GGA-PBEsol gives Ge2NiPtSi2Zr4 (No. 8) a ΔEf of -1.00 eV/atom.

MACE-MPA-0 (machine-learned potential) gives Co4NbRu2Ta (No. 25) a ΔEf of -0.17 eV/atom.

DFT-LDA gives LaIrGa2 (Cmcm) (remark: doubtful: it includes the strain energy of another functional's geometry) a ΔEf of -0.72 eV/atom.

MS2 predicts that TaNbTe (P4mm) (remark: doubtful: it includes the strain energy of another functional's geometry) has a ΔEf of -0.30 eV/atom.

r²SCAN predicts that PbSSeZn (No. 186) has a ΔEf of -0.62 eV/atom.

GGA-PBEsol gives In4IrSc5 (No. 123) a ΔEf of -0.60 eV/atom.

GGA-PBEsol gives Cu2MgO6Zn3 (No. 157) a ΔEf of -1.27 eV/atom.

GGA-PBEsol gives GeSiO4 (F-43m) a ΔEf of -2.18 eV/atom.